crystal, space group, case, method, remark, isotropic ¹³⁹La hyperfine coupling a [MHz], axial ¹³⁹La hyperfine coupling b (A∥ = a + 2b) [MHz]
hexagonal La2O3, -, "nitrogen-for-oxygen substitution paired with a nitrogen-for-oxygen substitution, charge +3, spin 1/2, on the O site with 4 La at a mean 2.39 Å and the O site with 4 La at a mean 2.39 Å, about Ci symmetry, nucleus: La with 6 O at 2.35 to 3.04 Å and 2 N at 2.58 to 2.61 Å, 2.58 Å from the atom with the most spin, mean of 2 alike", r2SCAN on HSE06 geometries, the isotropic part lacks core polarization, -31.5, 8.55
monoclinic HfO2, "P21/c, monoclinic", "tantalum-for-hafnium substitution paired with a lanthanum-for-hafnium substitution, charge -1, spin 1/2, about C1 symmetry, nucleus: La with 7 O at 2.25 to 2.45 Å, part of the defect, 3.35 Å from the atom with the most spin", HSE06, hardly checked against measurements for such a metal; the isotropic part lacks core polarization, 0.59, 0.49
ordered Hf0.5Zr0.5O2, "Pc, monoclinic", "scandium-for-hafnium substitution paired with a lanthanum-for-zirconium substitution, polar orthorhombic phase, Hf and Zr in alternate (001) planes, charge -1, spin 1/2, about C1 symmetry, nucleus: La with 8 O at 2.30 to 2.93 Å, part of the defect, 2.31 Å from the atom with the most spin", DD-PBE0 on HSE06 geometries, this charge is never the stable one; the isotropic part lacks core polarization, 132, 48.7
α-Al2O3, "R-3c, rhombohedral", "lanthanum-for-aluminum substitution paired with a lanthanum-for-aluminum substitution, charge -1, spin 1/2, about C1 symmetry, nucleus: La with 10 O at 2.18 to 3.04 Å, part of the defect and with the most spin", DD-PBE0 on HSE06 geometries, "hardly checked against measurements for such a metal; the orbital term is left out, and may be large; the isotropic part lacks core polarization", 112, 8.07